Calculated properties

## K$_{2}$ZrF$_{6}$ in Cmcm, #63
r²SCAN results
K 3p orbital occupancy per atom: 6.0
occupied K 3p band centre relative to the VBM: -9.52 eV
Zr 4d orbital occupancy per atom: 1.5
occupied Zr 4d band centre relative to the VBM: -2.95 eV
F 2p orbital occupancy per atom: 5.6
occupied F 2p band centre relative to the VBM: -1.61 eV

## C$_{14}$H$_{24}$N$_{2}$O$_{16}$S$_{2}$ in P$\bar{1}$, #2
r2SCAN+rVV10 results
C 2p orbital occupancy per atom: 2.7
occupied C 2p band centre relative to the VBM: -5.03 eV
H 1s orbital occupancy per atom: 0.5
occupied H 1s band centre relative to the VBM: -7.14 eV
O 2p orbital occupancy per atom: 4.8
occupied O 2p band centre relative to the VBM: -3.97 eV

## Rb$_{2}$HfBr$_{5}$F in I4mm, #107
r2SCAN+rVV10 results
F 2p orbital occupancy per atom: 5.5
occupied F 2p band centre relative to the VBM: -4.22 eV

## Ba$_{3}$Ge$_{2}$Si$_{2}$ in C2/m, #12
r²SCAN results
Ba 5p orbital occupancy per atom: 6.0
occupied Ba 5p band center relative to the Fermi level: -13.77 eV
Ge 4s orbital occupancy per atom: 1.6
occupied Ge 4s band center relative to the Fermi level: -7.86 eV
Ge 4p orbital occupancy per atom: 3.7
occupied Ge 4p band center relative to the Fermi level: -1.63 eV

## MnPd$_{6}$Au$_{2}$ in P$\bar{1}$, #2
r²SCAN results
Mn 3d orbital occupancy per atom: 5.4
occupied Mn 3d band center relative to the Fermi level: -2.93 eV
Pd 4d orbital occupancy per atom: 9.4
occupied Pd 4d band center relative to the Fermi level: -2.24 eV
Au 5d orbital occupancy per atom: 9.7
occupied Au 5d band center relative to the Fermi level: -4.14 eV

## Sr$_{2}$ZnFeO$_{6}$ in Fm$\bar{3}$m, #225
r2SCAN+U results
Zn 3d orbital occupancy per atom: 9.8
occupied Zn 3d band center relative to the Fermi level: -4.91 eV
Fe 3d orbital occupancy per atom: 5.6
occupied Fe 3d band center relative to the Fermi level: -5.28 eV
O 2p orbital occupancy per atom: 5.1
occupied O 2p band center relative to the Fermi level: -2.18 eV

## PtBiSb in P2$_{1}$3, #198
r²SCAN results
Sb 5s orbital occupancy per atom: 1.7
occupied Sb 5s band center relative to the Fermi level: -9.40 eV
Sb 5p orbital occupancy per atom: 3.3
occupied Sb 5p band center relative to the Fermi level: -3.29 eV

## TaI$_{2}$Cl$_{2}$ in Immm, #71
r2SCAN+rVV10 results
Ta 5d orbital occupancy per atom: 3.7
I 5p orbital occupancy per atom: 5.1
occupied I 5p band centre relative to the VBM: -2.42 eV
Cl 3p orbital occupancy per atom: 5.3
occupied Cl 3p band centre relative to the VBM: -3.27 eV

## Fe5O4F8 in Cmmm
r2SCAN+U results
Fe 3d orbital occupancy per atom: 5.6
occupied Fe 3d band centre relative to the VBM: -5.59 eV
O 2p orbital occupancy per atom: 5.1
occupied O 2p band centre relative to the VBM: -2.27 eV
F 2p orbital occupancy per atom: 5.7
occupied F 2p band centre relative to the VBM: -3.41 eV

## CsCrPuO$_{6}$ in Imma, #74
r2SCAN+U results
Pu 5f orbital occupancy per atom: 4.7
occupied Pu 5f band center relative to the Fermi level: -2.95 eV
O 2p orbital occupancy per atom: 4.6
occupied O 2p band center relative to the Fermi level: -3.37 eV

## ReIn2H5 in I4mm
r2SCAN+rVV10 results
H 1s orbital occupancy per atom: 1.0
occupied H 1s band centre relative to the VBM: -4.22 eV

## La4SnSbS2 in P2/m
r2SCAN+rVV10 results
Sn 5p orbital occupancy per atom: 2.9
occupied Sn 5p band center relative to the Fermi level: -1.19 eV
Sb 5s orbital occupancy per atom: 1.5
occupied Sb 5s band center relative to the Fermi level: -9.01 eV
Sb 5p orbital occupancy per atom: 3.7
occupied Sb 5p band center relative to the Fermi level: -2.19 eV

## Sr$_{2}$NiPdGa$_{4}$ in Amm2, #38
r²SCAN results
Ni 3d orbital occupancy per atom: 8.9
occupied Ni 3d band center relative to the Fermi level: -1.89 eV
Pd 4d orbital occupancy per atom: 9.3
occupied Pd 4d band center relative to the Fermi level: -3.60 eV
Ga 4s orbital occupancy per atom: 1.3
occupied Ga 4s band center relative to the Fermi level: -6.35 eV

## Sc$_{5}$Au$_{3}$ in P6$_{3}$/mcm, #193
r²SCAN results
Sc 3d orbital occupancy per atom: 1.9
occupied Sc 3d band center relative to the Fermi level: -1.64 eV
Au 5d orbital occupancy per atom: 9.5
occupied Au 5d band center relative to the Fermi level: -5.31 eV

## Sr$_{2}$Pt$_{5}$Cu$_{5}$ in Pmmm, #47
r²SCAN results
Pt 5d orbital occupancy per atom: 9.2
occupied Pt 5d band center relative to the Fermi level: -3.03 eV
Cu 3d orbital occupancy per atom: 9.8
occupied Cu 3d band center relative to the Fermi level: -2.61 eV

## RaTl$_{3}$ in P6$_{3}$/mmc, #194
r²SCAN results
Tl 6s orbital occupancy per atom: 1.6
occupied Tl 6s band center relative to the Fermi level: -5.96 eV
Tl 6p orbital occupancy per atom: 2.0
occupied Tl 6p band center relative to the Fermi level: -2.27 eV

## Ho$_{8}$CoIn$_{3}$ in P6$_{3}$mc, #186
r²SCAN results
In 5p orbital occupancy per atom: 2.6
occupied In 5p band center relative to the Fermi level: -1.85 eV

## La$_{2}$SnS$_{5}$ in Pbam, #55
r²SCAN results
La 5d orbital occupancy per atom: 1.7
La 4f orbital occupancy per atom: 0.2
occupied La 4f band centre relative to the VBM: -2.00 eV
Sn 5s orbital occupancy per atom: 1.2
occupied Sn 5s band centre relative to the VBM: -8.11 eV
Sn 5p orbital occupancy per atom: 1.9

## Tl$_{2}$CeSnTe$_{4}$ in P2/m, #10
r2SCAN+rVV10 results
Sn 5s orbital occupancy per atom: 1.8
occupied Sn 5s band center relative to the Fermi level: -6.00 eV
Sn 5p orbital occupancy per atom: 2.0
Te 5s orbital occupancy per atom: 1.7
occupied Te 5s band center relative to the Fermi level: -10.62 eV
Te 5p orbital occupancy per atom: 4.3

## V$_{2}$Rh$_{5}$Si in Pbam, #55
r²SCAN results
V 3d orbital occupancy per atom: 3.7
occupied V 3d band center relative to the Fermi level: -2.58 eV
Rh 4d orbital occupancy per atom: 8.3
occupied Rh 4d band center relative to the Fermi level: -3.29 eV
Si 3p orbital occupancy per atom: 2.8
occupied Si 3p band center relative to the Fermi level: -4.79 eV

## vivianite (Fe$_{3}$(PO$_{4}$)$_{2}$·8H$_{2}$O)
r2SCAN+U+rVV10 results
Fe 3d orbital occupancy per atom: 6.2
occupied Fe 3d band centre relative to the VBM: -3.26 eV
H 1s orbital occupancy per atom: 0.4
occupied H 1s band centre relative to the VBM: -9.09 eV
P 3p orbital occupancy per atom: 1.1
occupied P 3p band centre relative to the VBM: -6.88 eV

## BaNi4In6 in I-42m
r²SCAN results
In 5p orbital occupancy per atom: 2.2
occupied In 5p band center relative to the Fermi level: -2.84 eV

## SrCaLa14 in P4/mmm
r²SCAN results
La 5d orbital occupancy per atom: 2.3
occupied La 5d band center relative to the Fermi level: -0.85 eV
La 4f orbital occupancy per atom: 0.1
occupied La 4f band center relative to the Fermi level: -0.59 eV

## Sr$_{4}$N$_{2}$S in Cmcm, #63
r²SCAN results
N 2p orbital occupancy per atom: 4.8
occupied N 2p band centre relative to the VBM: -0.69 eV
S 3p orbital occupancy per atom: 5.4
occupied S 3p band centre relative to the VBM: -3.13 eV

## Fe$_{3}$Co$_{2}$Ni$_{3}$ in Immm, #71
r²SCAN results
Fe 3d orbital occupancy per atom: 6.7
occupied Fe 3d band center relative to the Fermi level: -3.07 eV
Co 3d orbital occupancy per atom: 7.8
occupied Co 3d band center relative to the Fermi level: -2.82 eV
Ni 3d orbital occupancy per atom: 8.8
occupied Ni 3d band center relative to the Fermi level: -2.45 eV

## HfSiTe in P4/nmm
r2SCAN+rVV10 results
Hf 5d orbital occupancy per atom: 3.1
occupied Hf 5d band center relative to the Fermi level: -2.94 eV
Si 3p orbital occupancy per atom: 2.8
Te 5s orbital occupancy per atom: 1.7
occupied Te 5s band center relative to the Fermi level: -11.59 eV
Te 5p orbital occupancy per atom: 4.3

## K$_{2}$Li$_{3}$FeO$_{4}$ in P2$_{1}$/c, #14
r2SCAN+U results
K 3p orbital occupancy per atom: 5.9
occupied K 3p band centre relative to the VBM: -12.97 eV
Fe 3d orbital occupancy per atom: 5.8
occupied Fe 3d band centre relative to the VBM: -4.71 eV
O 2p orbital occupancy per atom: 5.3
occupied O 2p band centre relative to the VBM: -1.80 eV

## Na$_{3}$In$_{3}$GeI$_{8}$ in R$\bar{3}$m, #166
r2SCAN+rVV10 results
I 5p orbital occupancy per atom: 5.4
occupied I 5p band centre relative to the VBM: -2.35 eV

## Rb$_{2}$MgThTe$_{4}$ in P2/m, #10
r2SCAN+rVV10 results
Rb 4p orbital occupancy per atom: 6.0
occupied Rb 4p band centre relative to the VBM: -11.02 eV
Th 6d orbital occupancy per atom: 2.3
Th 5f orbital occupancy per atom: 0.6
occupied Th 5f band centre relative to the VBM: -0.89 eV
Te 5s orbital occupancy per atom: 1.8

## C$_{26}$H$_{36}$N$_{2}$O$_{2}$ in P$\bar{1}$, #2
r2SCAN+rVV10 results
N 2p orbital occupancy per atom: 3.4
occupied N 2p band centre relative to the VBM: -4.37 eV

## CrOBr in Pmmn, #59
r2SCAN+U+rVV10 results
Cr 3d orbital occupancy per atom: 4.2
occupied Cr 3d band centre relative to the VBM: -2.87 eV
O 2p orbital occupancy per atom: 5.0
occupied O 2p band centre relative to the VBM: -4.49 eV
Br 4p orbital occupancy per atom: 5.3
occupied Br 4p band centre relative to the VBM: -2.68 eV

## Sc$_{5}$Rh$_{3}$ in P6$_{3}$/mcm, #193
r²SCAN results
Sc 3d orbital occupancy per atom: 1.8
occupied Sc 3d band center relative to the Fermi level: -2.04 eV
Rh 4d orbital occupancy per atom: 8.5
occupied Rh 4d band center relative to the Fermi level: -2.80 eV